Computed values

splitting of CH<sub>2</sub>OH* into co-products CH<sub>2</sub>* and OH* on the (10-11) face of ruthenium | harmonic transition-state theory on rev-vdW-DF2 (remark: this method missed its lab check on barriers) | log10(k<sub>f</sub>/s⁻¹) at 200 °C 8.7 | log10(k<sub>f</sub>/s⁻¹) at 300 °C 9.5 | log10(k<sub>f</sub>/s⁻¹) at 400 °C 10.0 | log10(k<sub>rev</sub>/s⁻¹) at 300 °C, per site at unit coverages -1.9
the reaction Mo((CH3)3CN)2Cl2* + Al(CH3)2* → Mo((CH3)3CN)2Cl* + Al(CH3)2Cl* on Mo(110) | harmonic transition-state theory on r2SCAN+rVV10//rev-vdW-DF2 (remark: the same calculation in rev-vdW-DF2 missed its lab check on barriers; a lower path, on which other bonds change too, may exist; the barrier may be far too high, as the path may not begin at the reactant's lowest pose; further bonds break past the saddle) | log₁₀(k<sub>1</sub>/s⁻¹), forward step, per site with θ = 1 for each adsorbed reactant, T = 200 °C 5.4 | log₁₀(k<sub>1</sub>/s⁻¹), forward step, per site with θ = 1 for each adsorbed reactant, T = 300 °C 6.6 | log₁₀(k<sub>1</sub>/s⁻¹), forward step, per site with θ = 1 for each adsorbed reactant, T = 400 °C 7.5 | log10(k<sub>rev</sub>/s⁻¹) at 300 °C, per site at unit coverages 9.1